Bi3SbTe6 (space group No. 166), point defect Ag(i), alloy with ordered site occupancies, growth conditions best suited to forming the defect, μ_Ag − μ_Ag(elemental) = -0.01 eV by r2SCAN+rVV10 with HSE06 band edges (remark: a lower state may be missing; not checked against measurements) => formation energy in the +1 charge state with the Fermi level at the valence band maximum 0.04 eV, defect formation energy with EF halfway between the VBM and CBM 0.38 eV
ordered Mg0.25Zn0.75Se (space group No. 215), point defect Si(Se), alloy with ordered site occupancies, growth conditions best suited to forming the defect, μ_Si − μ_Si(elemental) = 0 eV, μ_Se − μ_Se(elemental) = -1.7 eV by r2SCAN with HSE06 band edges (remark: an unsure finite-size correction; not checked against measurements) => formation energy in the +4 charge state with the Fermi level at the valence band maximum 0.26 eV